Computed values

Task: estimate the HSE06 result for the barium bismuth ruthenium oxide BaBi2Ru8O24 (Cm).
Answer: calculated bandgap 2.0 eV

Q: What does r2SCAN give for Co7Ge4 (Cm)?
A: The formation energy per atom is 0.0 eV/atom.

Q: What does a search for surface states (r2SCAN) give for Ba2(SO4)2·H2O (P21/m)?
A: The calculated energy depth to which empty surface states extend into the bandgap is 0.25 eV, the calculated in-gap extent of occupied surface states above the bulk VBM is 0.42 eV and the calculated portion of the bandgap spanned by surface states is 0.68 eV.

Task: estimate the r2SCAN+U result for NbCu7LaBa16Te7O48 (Cmmm).
Answer: bulk elastic modulus 121 GPa

Task: estimate the r2SCAN result for the silver beryllium gallium oxide Ag2BeGa2O5 (R3m) (elements: metals).
Answer: formation energy E_f of the most favorable swap defect between two different elements 0.91 eV

Task: estimate the r2SCAN result for Ba2AgHfAsO3 (P4/nmm).
Answer: calculated bandgap 0.0 eV

Q: What does r2SCAN+rVV10 give for the lanthanum gallium telluride LaGa3Te6 (I4/mcm)?
A: The net magnetization is 0.0 Bohr magnetons per atom.

Task: estimate the r2SCAN result for CoGa5B6O18 (P321).
Answer: bulk elastic modulus 219 GPa

Task: estimate the r2SCAN result for intermetallic Sr3LaAl8 (Pmma) (remark: the magnetic order is undecided).
Answer: maximum on-site magnetic moment 0.20 μ_B, magnetization 0.03 T and spin polarization ratio at the Fermi energy (absolute value) 5 %

Task: estimate the DD-r2SCANH with spin-orbit coupling result for Lu8Si4O19(O2) (P1).
Answer: calculated bandgap 7.4 eV

Task: estimate the r2SCAN+rVV10 result for the (012) surface of Y2C2Te (Pnma).
Answer: workfunction 3.1 eV

Q: What does r2SCAN give for the praseodymium cobalt silicide PrCoSi (P4/nmm)?
A: The formation energy E_f of the most favorable swap defect between two different elements is 2.98 eV.

Task: estimate the r2SCAN+rVV10 result for BeCd2Te2I2 (C2).
Answer: mass per unit volume 5.37 g/cm3, signed distance to the hull of all other phases (positive above) 91 meV/atom and cohesive energy (E_coh) 2.56 eV/atom

Q: What does r2SCAN+U give for the radium hafnium vanadium oxide RaHf3V8O24 (P-1)?
A: The formation energy per atom is -2.8 eV/atom.

Task: estimate the r2SCAN result for AlNb2Sc2C2Cl (R-3m).
Answer: degree of elongation of the equilibrium particle shape 1, percentage of total facet area from the dominant form in the equilibrium morphology 97 % and proportion of the equilibrium crystal habit covered by {0001} faces 97 %

Q: What does r2SCAN give for a (100) slab of thallium lead ruthenium oxide TlPbRu2O7 (Imma)?
A: The specific surface energy is 0.9 J/m².

Q: What does HSE06 give for Al2SeO6 (P42/mnm)?
A: The calculated minimum direct energy gap is 3.77 eV, the calculated electronic band gap Eg with SOC included is 3.77 eV, the mass per unit volume is 4.80 g/cm3 and the signed distance to the hull of all other phases (positive above) is 58 meV/atom.

Q: What does r2SCAN give for K3RbPO3N (P213)?
A: The net magnetization is 0.0 Bohr magnetons per atom.

Task: estimate the r2SCAN result for the sodium strontium antimonide NaSrSb (P-62m).
Answer: net magnetization 0.0 Bohr magnetons per atom

Task: estimate the the study of adsorption in HSE06 (starting from r2SCAN's structures) result for a (0001) slab of nickel osmium telluride Ni2OsTe6 (P-31m).
Answer: H adsorption energy (HSE06) -0.36 eV, S adsorption energy (HSE06) 0.82 eV and HSE06 adsorption energy of H relative to that of S -1.18 eV

Q: What does r2SCAN give for the nickel iridium silicide NiIrSi4 (P4/mmm)?
A: The atomic volume is 14 Å³ per atom.

Q: What does r2SCAN give for the intermetallic Pd2Cu8AgAu13(001) surface (P4mm)?
A: The specific surface energy is 0.9 J/m².

Measurements on AlSb (F-43m) find a band gap of 1.65 eV (zincblende).
Q: What does DD-r2SCANH with spin-orbit coupling give for cubic AlSb?
A: The calculated bandgap is 1.7 eV.

Task: estimate the r2SCAN with the RPA's correction result for a neutral Co vacancy in CoNi3Al4 (Im-3m).
Answer: Co vacancy formation energy with RPA correction 0.51 eV